* AlN (aluminium nitride), N on the Al site (N_Al), charge +3, spin 1/2, about Cs symmetry, nucleus: Al with 4 N at 1.86 to 1.89 Å, 1.88 Å from the atom with the most spin, mean of 2 alike: r2SCAN on HSE06 geometries ²⁷Al CQ -3.96 MHz, N↑ − N↓ in the atom's Voronoi cell -0.002 electrons
* α-quartz silicon dioxide, N dopant on an O site adjacent to an Al dopant on a Si site (N_O–Al_Si), charge +1, spin 1/2, about C1 symmetry, nucleus: Al with 3 O at 1.66 to 1.95 Å and 1 N at 1.92 Å, part of the defect, 1.92 Å from the atom with the most spin: PBEsol on HSE06 geometries ²⁷Al CQ -17.3 MHz, N↑ − N↓ in the atom's Voronoi cell 0.000 electrons
* theta-aluminium oxide, H interstitial (H_i), charge 0, spin 1/2, about Cs symmetry, nucleus: Al with 4 O at 1.76 to 1.82 Å and 1 H at 1.98 Å, 1.98 Å from the atom with the most spin, mean of 2 alike: DD-PBE0 on HSE06 geometries (remark: this charge is never the stable one) ²⁷Al CQ 4.52 MHz, N↑ − N↓ in the atom's Voronoi cell 0.025 electrons
* monoclinic HfO2 (space group P21/c), Al on Hf's site next to interstitial F, charge -1, spin 1/2, about C1 symmetry, nucleus: Al with 5 O at 1.83 to 2.13 Å, part of the defect, 3.58 Å from the atom with the most spin: PBEsol on HSE06 geometries (remark: this charge is never the stable one) ²⁷Al CQ 6.88 MHz, N↑ − N↓ in the atom's Voronoi cell 0.000 electrons
* beta-Si3N4 (space group P63/m), Al on Si's site next to a vacancy of N, charge +1, spin 1/2, on the N site with 3 Si at a mean 1.73 Å, about Cs symmetry, nucleus: Al with 3 N at 1.77 Å, part of the defect, 3.46 Å from the atom with the most spin: r2SCAN on HSE06 geometries (remark: this charge is never the stable one) ²⁷Al CQ 29.0 MHz, N↑ − N↓ in the atom's Voronoi cell 0.082 electrons
* InGaZnO4 (indium gallium zinc oxide) (space group P2/m), interstitial O adjacent to an Al dopant on a Zn site (O_i–Al_Zn), Ga and Zn ordered in rows, charge 0, spin 1/2, about C1 symmetry, nucleus: Al with 5 O at 1.79 to 1.87 Å, part of the defect, 1.79 Å from the atom with the most spin: r2SCAN on HSE06 geometries (remark: this charge is never the stable one) ²⁷Al CQ 9.41 MHz, N↑ − N↓ in the atom's Voronoi cell -0.008 electrons
* Si (elemental silicon), Zn at a substitutional site adjacent to Al at a substitutional site (Zn_Si–Al_Si), charge 0, spin 1/2, about Cs symmetry, nucleus: Al with 3 Si at 2.40 to 2.41 Å and 1 Zn at 2.88 Å, part of the defect, 4.02 Å from the atom with the most spin: PBEsol on HSE06 geometries (remark: the cell is far too small for this state) ²⁷Al CQ 25.0 MHz, N↑ − N↓ in the atom's Voronoi cell 0.015 electrons